Relaxed structures from a DFT study of Pd on Mo's site at the 1/2⟨111⟩ 71° mixed dislocation in Mo (Im-3m)

They can include metastable forms and reference structures, such as a clean host or a free molecule. Learned potentials proposed many of the starting structures, and made any amorphous part.

The defect in the dipole's cell (Mo608Pd), relaxed in PBEsol with the first 414 atoms held:
609
Lattice="37.2058 0 -0.4518 1.2365 31.0146 0.4354 0 0 8.1315" pbc="T T T"
Mo 25.064 1.937 -0.149
Mo 32.927 1.933 -0.083
Mo 28.993 4.07 -0.117
Mo 36.82 4.25 -0.085
Mo 21.181 4.267 -0.144
Mo 25.13 6.333 -0.12
Mo 32.86 6.316 -0.112
Mo 17.371 6.608 -0.111
Mo 28.992 8.49 -0.117
Mo 36.648 8.634 -0.127
Mo 21.357 8.67 -0.1
Mo 32.789 10.741 -0.128
Mo 25.204 10.775 -0.101
Mo 21.506 13.174 -0.055
Mo 13.905 9.036 0.001
Mo 17.725 11.089 -0.047
Mo 14.124 13.567 0.037
Mo 17.855 15.637 0.018
Mo 10.41 11.468 0.111
Mo 10.399 15.875 0.106
Mo 6.924 9.01 0.228
Mo 6.688 13.537 0.182
Mo 22.271 30.952 0.219
Mo 3.434 6.584 0.337
Mo 3.089 11.046 0.273
Mo 3.693 2.279 0.429
Mo 7.634 4.643 0.438
Mo 38.205 30.953 0.424
Mo 7.77 0.3 0.521
Mo 15.705 0.194 0.643
Mo 11.747 2.535 0.604
Mo 19.779 2.158 0.719
Mo 15.888 4.507 0.737
Mo 11.963 6.821 0.708
Mo 27.685 1.873 0.775
Mo 35.569 2.031 0.842
Mo 31.592 4.093 0.797
Mo 23.794 4.17 0.767
Mo 27.705 6.286 0.785
Mo 35.445 6.386 0.794
Mo 19.969 6.503 0.786
Mo 31.546 8.502 0.784
Mo 23.896 8.584 0.795
Mo 16.336 8.886 0.841
Mo 27.727 10.72 0.792
Mo 35.31 10.815 0.764
Mo 20.198 10.967 0.831
Mo 23.987 13.062 0.827
Mo 16.582 13.432 0.902
Mo 20.321 15.509 0.894
Mo 5.072 28.987 0.946
Mo 9.275 9.206 1.041
Mo 12.848 11.391 0.952
Mo 9.16 13.642 1.036
Mo 12.898 15.846 0.98
Mo 16.654 17.957 0.961
Mo 9.136 18.08 1.014
Mo 20.443 20.052 0.958
Mo 5.331 20.204 1.024
Mo 12.914 20.298 0.997
Mo 16.745 22.435 0.993
Mo 9.094 22.517 1.004
Mo 20.672 24.516 1.003
Mo 5.196 24.632 0.994
Mo 12.935 24.733 1.003
Mo 16.847 26.849 1.021
Mo 9.049 26.926 0.991
Mo 12.955 29.146 1.013
Mo 5.542 11.198 1.137
Mo 5.418 15.718 1.07
Mo 20.862 28.861 1.069
Mo 24.936 30.825 1.146
Mo 6.079 6.699 1.244
Mo 1.978 8.735 1.219
Mo 1.771 13.242 1.159
Mo 2.253 4.361 1.279
Mo 2.436 0.066 1.365
Mo 6.379 2.417 1.367
Mo 10.411 0.344 1.469
Mo 10.405 4.759 1.465
Mo 18.37 0.067 1.57
Mo 22.428 2.039 1.639
Mo 14.434 2.425 1.569
Mo 30.302 1.872 1.702
Mo 26.396 4.1 1.68
Mo 34.199 4.157 1.712
Mo 18.549 4.379 1.656
Mo 30.28 6.28 1.691
Mo 22.553 6.41 1.687
Mo 14.726 6.717 1.691
Mo 26.442 8.519 1.693
Mo 34.1 8.553 1.686
Mo 18.83 8.77 1.719
Mo 30.258 10.707 1.687
Mo 22.694 10.862 1.719
Mo 15.277 11.234 1.798
Mo 19.039 13.299 1.776
Mo 19.135 17.845 1.843
Mo 11.562 9.219 1.891
Mo 11.65 13.653 1.893
Mo 7.902 15.827 1.942
Mo 15.384 15.757 1.855
Mo 11.649 18.09 1.903
Mo 15.437 20.244 1.889
Mo 7.852 20.278 1.916
Mo 19.283 22.349 1.888
Mo 11.648 22.529 1.905
Mo 7.78 24.703 1.9
Mo 15.511 24.686 1.909
Mo 19.46 26.752 1.932
Mo 11.648 26.949 1.905
Mo 7.714 29.086 1.871
Mo 15.577 29.082 1.937
Mo 7.973 11.368 1.982
Mo 4.231 13.387 2.03
Mo 0.83 6.478 2.149
Mo 4.482 8.855 2.097
Mo 0.609 10.919 2.105
Mo 1.02 2.149 2.216
Mo 4.919 4.491 2.198
Mo 8.834 6.815 2.218
Mo 5.109 0.192 2.293
Mo 9.07 2.532 2.331
Mo 13.05 0.301 2.416
Mo 17.114 2.289 2.507
Mo 13.177 4.653 2.495
Mo 25.064 1.937 2.562
Mo 32.927 1.933 2.628
Mo 28.993 4.07 2.593
Mo 36.82 4.25 2.625
Mo 21.181 4.267 2.567
Mo 25.13 6.333 2.59
Mo 32.86 6.316 2.599
Mo 17.371 6.608 2.6
Mo 28.992 8.49 2.594
Mo 36.648 8.634 2.584
Mo 21.357 8.67 2.61
Mo 32.789 10.741 2.583
Mo 25.204 10.775 2.61
Mo 13.905 9.036 2.712
Mo 17.725 11.089 2.663
Mo 21.506 13.174 2.656
Mo 14.124 13.567 2.748
Mo 17.855 15.637 2.729
Mo 10.41 11.467 2.822
Mo 10.399 15.875 2.816
Mo 6.629 18.014 2.839
Mo 14.158 18.044 2.789
Mo 17.947 20.157 2.78
Mo 10.383 20.311 2.812
Mo 6.541 22.465 2.813
Mo 14.199 22.5 2.805
Mo 18.088 24.609 2.811
Mo 10.36 24.739 2.807
Mo 6.441 26.862 2.786
Mo 14.244 26.919 2.819
Mo 10.339 29.147 2.796
Mo 6.924 9.01 2.939
Mo 6.688 13.537 2.893
Mo 18.212 28.98 2.86
Mo 22.271 30.952 2.93
Mo 3.434 6.584 3.047
Mo 3.089 11.046 2.983
Mo 3.693 2.279 3.139
Mo 7.634 4.643 3.148
Mo 38.205 30.953 3.135
Mo 7.77 0.3 3.232
Mo 11.747 2.535 3.315
Mo 15.705 0.194 3.353
Mo 19.779 2.158 3.43
Mo 15.888 4.507 3.448
Mo 11.963 6.821 3.419
Mo 27.685 1.873 3.485
Mo 31.592 4.093 3.508
Mo 23.794 4.17 3.477
Mo 27.705 6.286 3.495
Mo 35.445 6.386 3.505
Mo 19.969 6.503 3.497
Mo 31.546 8.502 3.495
Mo 23.896 8.584 3.505
Mo 27.727 10.72 3.502
Mo 35.31 10.815 3.475
Mo 20.198 10.967 3.542
Mo 23.987 13.062 3.537
Mo 35.569 2.031 3.553
Mo 16.336 8.886 3.552
Mo 16.582 13.432 3.612
Mo 20.321 15.509 3.605
Mo 12.848 11.391 3.662
Mo 9.16 13.642 3.746
Mo 12.898 15.846 3.691
Mo 16.654 17.957 3.672
Mo 9.136 18.08 3.725
Mo 20.443 20.052 3.668
Mo 5.331 20.204 3.735
Mo 12.914 20.298 3.707
Mo 16.745 22.435 3.704
Mo 9.094 22.517 3.714
Mo 20.672 24.516 3.713
Mo 5.196 24.632 3.704
Mo 12.935 24.733 3.714
Mo 16.847 26.849 3.732
Mo 9.049 26.926 3.701
Mo 5.072 28.987 3.657
Mo 12.955 29.146 3.724
Mo 9.274 9.205 3.752
Mo 5.542 11.198 3.848
Mo 5.418 15.718 3.78
Mo 20.862 28.861 3.78
Mo 1.978 8.735 3.929
Mo 1.771 13.242 3.869
Mo 24.936 30.825 3.857
Mo 2.253 4.361 3.99
Mo 6.079 6.699 3.954
Mo 2.436 0.066 4.075
Mo 6.379 2.417 4.078
Mo 10.411 0.344 4.179
Mo 10.405 4.759 4.176
Mo 18.37 0.067 4.28
Mo 22.428 2.039 4.349
Mo 14.434 2.425 4.279
Mo 30.302 1.872 4.413
Mo 26.396 4.1 4.39
Mo 34.199 4.157 4.423
Mo 18.549 4.379 4.367
Mo 30.28 6.28 4.402
Mo 22.553 6.41 4.398
Mo 14.726 6.717 4.402
Mo 26.442 8.519 4.404
Mo 34.1 8.553 4.396
Mo 18.83 8.77 4.429
Mo 30.258 10.707 4.397
Mo 22.694 10.862 4.429
Mo 15.277 11.234 4.509
Mo 19.039 13.299 4.487
Mo 11.562 9.219 4.602
Mo 11.65 13.653 4.603
Mo 15.384 15.757 4.565
Mo 19.135 17.845 4.553
Mo 11.649 18.09 4.613
Mo 15.437 20.244 4.6
Mo 7.852 20.278 4.627
Mo 19.283 22.349 4.599
Mo 11.648 22.529 4.616
Mo 7.78 24.703 4.61
Mo 15.511 24.686 4.619
Mo 19.46 26.752 4.642
Mo 11.648 26.949 4.616
Mo 7.714 29.086 4.581
Mo 15.577 29.082 4.647
Mo 7.973 11.368 4.693
Mo 4.231 13.387 4.741
Mo 7.902 15.827 4.653
Mo 4.482 8.855 4.808
Mo 0.609 10.919 4.816
Mo 1.02 2.149 4.926
Mo 4.919 4.491 4.909
Mo 0.83 6.478 4.86
Mo 8.834 6.815 4.928
Mo 5.109 0.192 5.004
Mo 9.07 2.532 5.041
Mo 13.05 0.301 5.126
Mo 17.114 2.289 5.218
Mo 13.177 4.653 5.205
Mo 25.064 1.937 5.272
Mo 32.927 1.933 5.338
Mo 28.993 4.07 5.304
Mo 36.82 4.25 5.336
Mo 21.181 4.267 5.277
Mo 25.13 6.333 5.301
Mo 32.86 6.316 5.309
Mo 17.371 6.608 5.31
Mo 28.992 8.49 5.304
Mo 36.648 8.634 5.294
Mo 21.357 8.67 5.321
Mo 32.788 10.741 5.293
Mo 25.204 10.775 5.32
Mo 13.905 9.036 5.422
Mo 17.725 11.089 5.374
Mo 21.506 13.174 5.366
Mo 17.855 15.637 5.439
Mo 10.41 11.467 5.532
Mo 14.124 13.567 5.459
Mo 10.399 15.875 5.527
Mo 14.158 18.044 5.5
Mo 17.947 20.157 5.49
Mo 10.383 20.311 5.522
Mo 6.541 22.465 5.524
Mo 14.199 22.5 5.516
Mo 18.088 24.609 5.522
Mo 10.36 24.739 5.518
Mo 6.441 26.862 5.497
Mo 14.244 26.919 5.529
Mo 10.339 29.147 5.507
Mo 6.924 9.01 5.649
Mo 6.688 13.537 5.603
Mo 6.629 18.014 5.55
Mo 18.212 28.98 5.57
Mo 22.271 30.952 5.64
Mo 3.089 11.046 5.694
Mo 3.693 2.279 5.85
Mo 3.434 6.584 5.758
Mo 38.205 30.953 5.845
Mo 7.77 0.3 5.942
Mo 7.634 4.642 5.859
Mo 11.747 2.535 6.025
Mo 15.705 0.194 6.064
Mo 19.779 2.158 6.14
Mo 11.963 6.821 6.129
Mo 27.685 1.873 6.196
Mo 31.592 4.093 6.218
Mo 23.794 4.17 6.188
Mo 15.888 4.507 6.158
Mo 27.705 6.286 6.206
Mo 35.445 6.386 6.215
Mo 19.969 6.503 6.207
Mo 31.546 8.502 6.205
Mo 23.896 8.584 6.216
Mo 27.727 10.72 6.213
Mo 35.31 10.815 6.185
Mo 23.987 13.062 6.248
Mo 35.569 2.031 6.263
Mo 16.336 8.886 6.262
Mo 20.198 10.967 6.252
Mo 16.582 13.432 6.323
Mo 20.321 15.509 6.315
Mo 12.848 11.39 6.373
Mo 12.898 15.846 6.401
Mo 16.654 17.957 6.382
Mo 9.136 18.08 6.435
Mo 20.443 20.052 6.379
Mo 5.331 20.204 6.445
Mo 12.914 20.298 6.418
Mo 16.745 22.435 6.415
Mo 9.094 22.517 6.425
Mo 20.672 24.516 6.424
Mo 5.196 24.632 6.415
Mo 12.935 24.733 6.424
Mo 16.847 26.849 6.442
Mo 9.049 26.926 6.412
Mo 5.072 28.987 6.367
Mo 12.955 29.146 6.434
Mo 9.274 9.206 6.463
Mo 9.16 13.642 6.457
Mo 5.418 15.718 6.491
Mo 20.862 28.861 6.49
Mo 1.978 8.735 6.64
Mo 5.542 11.198 6.558
Mo 1.771 13.242 6.58
Mo 24.936 30.826 6.567
Mo 2.253 4.361 6.7
Mo 6.079 6.699 6.665
Mo 2.436 0.066 6.786
Mo 6.379 2.417 6.789
Mo 10.411 0.344 6.89
Mo 10.405 4.758 6.887
Mo 18.37 0.067 6.991
Mo 14.434 2.425 6.99
Mo 30.302 1.872 7.124
Mo 22.428 2.039 7.06
Mo 26.396 4.1 7.101
Mo 34.199 4.157 7.134
Mo 18.549 4.379 7.078
Mo 30.28 6.28 7.113
Mo 22.553 6.41 7.109
Mo 14.726 6.717 7.113
Mo 26.442 8.519 7.115
Mo 34.1 8.553 7.107
Mo 18.83 8.77 7.14
Mo 30.258 10.707 7.108
Mo 22.694 10.862 7.14
Mo 15.277 11.234 7.22
Mo 19.039 13.299 7.198
Mo 11.562 9.219 7.313
Mo 11.65 13.653 7.314
Mo 15.384 15.757 7.276
Mo 19.135 17.845 7.264
Mo 11.649 18.09 7.324
Mo 15.437 20.244 7.311
Mo 7.852 20.278 7.338
Mo 19.283 22.349 7.31
Mo 11.648 22.529 7.327
Mo 7.78 24.703 7.321
Mo 15.511 24.686 7.33
Mo 11.648 26.949 7.327
Mo 7.714 29.086 7.292
Mo 7.973 11.368 7.404
Mo 7.902 15.827 7.364
Mo 19.46 26.752 7.353
Mo 15.577 29.082 7.358
Mo 4.482 8.855 7.519
Mo 0.609 10.919 7.527
Mo 4.231 13.387 7.452
Mo 1.02 2.149 7.637
Mo 4.919 4.491 7.62
Mo 0.83 6.478 7.571
Mo 8.834 6.815 7.639
Mo 5.109 0.192 7.715
Mo 13.05 0.301 7.837
Mo 9.07 2.532 7.752
Mo 17.114 2.289 7.929
Mo 13.177 4.653 7.916
Mo 14.158 18.044 8.211
Mo 17.947 20.157 8.201
Mo 10.383 20.311 8.233
Mo 6.541 22.465 8.235
Mo 14.199 22.5 8.227
Mo 18.088 24.609 8.233
Mo 10.36 24.739 8.229
Mo 6.441 26.862 8.208
Mo 14.244 26.919 8.24
Mo 10.339 29.147 8.218
Mo 6.629 18.014 8.261
Mo 18.212 28.98 8.281
Mo 36.503 13.109 -0.168
Mo 28.991 12.931 -0.113
Mo 32.738 15.192 -0.149
Mo 25.259 15.267 -0.066
Mo 21.605 17.721 0.012
Mo 25.375 19.794 -0.008
Mo 21.814 22.248 0.069
Mo 25.9 24.308 0.088
Mo 22.09 26.64 0.131
Mo 2.951 15.58 0.202
Mo 26.202 28.599 0.214
Mo 30.213 26.257 0.301
Mo 30.231 30.675 0.315
Mo 34.255 28.592 0.417
Mo 34.541 24.298 0.554
Mo 35.222 15.299 0.723
Mo 35.105 19.813 0.671
Mo 31.504 12.94 0.776
Mo 27.744 15.179 0.811
Mo 31.483 17.374 0.759
Mo 27.812 19.652 0.831
Pd 31.413 21.81 0.788
Mo 24.065 17.592 0.887
Mo 24.313 22.135 0.946
Mo 1.46 22.284 1.029
Mo 24.746 26.517 1.046
Mo 1.176 26.655 0.963
Mo 1.667 17.774 1.088
Mo 28.61 24.213 1.061
Mo 28.889 28.484 1.174
Mo 32.979 26.339 1.332
Mo 32.87 30.714 1.263
Mo 36.943 28.734 1.359
Mo 37.556 19.968 1.526
Mo 37.203 24.434 1.458
Mo 37.693 15.435 1.592
Mo 33.955 17.477 1.62
Mo 33.796 22.002 1.631
Mo 26.482 12.977 1.71
Mo 34.011 13.004 1.661
Mo 30.241 15.147 1.685
Mo 30.232 19.534 1.693
Mo 22.788 15.384 1.771
Mo 26.525 17.465 1.75
Mo 22.922 19.932 1.835
Mo 26.759 21.994 1.789
Mo 3.993 22.384 1.918
Mo 23.267 24.411 1.897
Mo 3.819 26.768 1.876
Mo 4.139 17.907 1.961
Mo 27.449 26.375 1.994
Mo 23.524 28.732 1.99
Mo 27.591 30.719 2.08
Mo 31.751 24.135 2.229
Mo 31.565 28.478 2.156
Mo 35.529 30.822 2.204
Mo 35.707 26.517 2.3
Mo 36.182 22.157 2.426
Mo 36.503 13.11 2.542
Mo 36.413 17.626 2.479
Mo 32.67 19.66 2.512
Mo 28.99 12.93 2.597
Mo 32.739 15.193 2.562
Mo 25.258 15.267 2.645
Mo 28.992 17.364 2.613
Mo 29.145 21.817 2.558
Mo 21.605 17.721 2.722
Mo 25.377 19.794 2.701
Mo 2.413 28.868 2.735
Mo 21.813 22.248 2.78
Mo 25.903 24.304 2.802
Mo 2.604 24.542 2.806
Mo 22.09 26.64 2.841
Mo 2.952 15.58 2.913
Mo 2.83 20.099 2.851
Mo 26.204 28.596 2.926
Mo 30.223 26.25 3.003
Mo 30.23 30.674 3.025
Mo 34.253 28.59 3.124
Mo 34.545 24.321 3.268
Mo 35.223 15.297 3.434
Mo 35.108 19.807 3.382
Mo 31.504 12.94 3.487
Mo 27.742 15.177 3.522
Mo 31.483 17.375 3.471
Mo 27.807 19.643 3.544
Mo 31.41 21.794 3.496
Mo 24.066 17.592 3.598
Mo 24.31 22.134 3.656
Mo 1.459 22.283 3.744
Mo 1.176 26.654 3.675
Mo 1.666 17.775 3.799
Mo 28.658 24.193 3.761
Mo 24.746 26.516 3.758
Mo 28.89 28.486 3.884
Mo 32.982 26.358 4.037
Mo 32.869 30.715 3.973
Mo 36.943 28.735 4.069
Mo 37.555 19.971 4.237
Mo 37.2 24.433 4.172
Mo 37.694 15.435 4.302
Mo 33.95 17.486 4.324
Mo 33.721 21.992 4.317
Mo 26.483 12.979 4.421
Mo 34.01 13.003 4.371
Mo 30.24 15.147 4.396
Mo 30.243 19.561 4.398
Mo 22.788 15.385 4.481
Mo 26.525 17.46 4.462
Mo 22.921 19.931 4.545
Mo 26.764 21.995 4.485
Mo 3.992 22.384 4.628
Mo 23.267 24.412 4.607
Mo 3.819 26.768 4.585
Mo 4.139 17.907 4.672
Mo 27.46 26.367 4.701
Mo 23.525 28.732 4.701
Mo 27.59 30.72 4.79
Mo 31.756 24.219 4.934
Mo 31.566 28.483 4.868
Mo 35.528 30.821 4.916
Mo 35.709 26.518 5.014
Mo 36.149 22.159 5.14
Mo 36.411 17.625 5.191
Mo 32.673 19.645 5.243
Mo 28.991 12.93 5.309
Mo 36.503 13.11 5.253
Mo 32.741 15.191 5.273
Mo 28.999 17.381 5.325
Mo 29.108 21.792 5.291
Mo 25.257 15.266 5.356
Mo 21.606 17.722 5.433
Mo 25.375 19.796 5.411
Mo 2.411 28.867 5.446
Mo 21.812 22.248 5.491
Mo 25.911 24.302 5.512
Mo 2.602 24.542 5.518
Mo 2.951 15.58 5.623
Mo 2.829 20.098 5.563
Mo 22.091 26.64 5.552
Mo 26.204 28.597 5.635
Mo 30.217 26.271 5.716
Mo 30.231 30.674 5.736
Mo 34.253 28.59 5.835
Mo 34.54 24.309 5.977
Mo 35.223 15.297 6.143
Mo 35.104 19.815 6.088
Mo 31.504 12.941 6.197
Mo 27.744 15.179 6.231
Mo 31.479 17.379 6.183
Mo 31.366 21.847 6.194
Mo 24.065 17.592 6.307
Mo 27.803 19.643 6.26
Mo 24.315 22.137 6.363
Mo 1.176 26.655 6.385
Mo 1.665 17.774 6.508
Mo 1.46 22.283 6.451
Mo 28.682 24.194 6.471
Mo 24.749 26.515 6.466
Mo 28.888 28.487 6.595
Mo 32.871 30.716 6.685
Mo 32.995 26.363 6.758
Mo 36.942 28.735 6.78
Mo 37.553 19.97 6.946
Mo 37.196 24.431 6.881
Mo 37.693 15.434 7.013
Mo 33.958 17.47 7.036
Mo 26.482 12.977 7.132
Mo 34.012 13.003 7.083
Mo 30.241 15.148 7.106
Mo 30.249 19.579 7.121
Mo 33.692 21.989 7.054
Mo 22.787 15.384 7.192
Mo 26.523 17.462 7.173
Mo 26.748 21.993 7.204
Mo 22.92 19.932 7.255
Mo 3.994 22.385 7.339
Mo 23.266 24.412 7.318
Mo 3.819 26.769 7.297
Mo 4.14 17.907 7.383
Mo 27.454 26.374 7.408
Mo 23.525 28.732 7.41
Mo 27.591 30.719 7.501
Mo 31.692 24.212 7.617
Mo 31.567 28.481 7.579
Mo 35.529 30.822 7.625
Mo 35.707 26.514 7.725
Mo 36.165 22.157 7.837
Mo 36.411 17.629 7.9
Mo 32.688 19.63 7.938
Mo 28.993 17.373 8.029
Mo 29.065 21.839 8
Mo 2.603 24.541 8.227
Mo 2.412 28.868 8.157
Mo 2.828 20.099 8.272
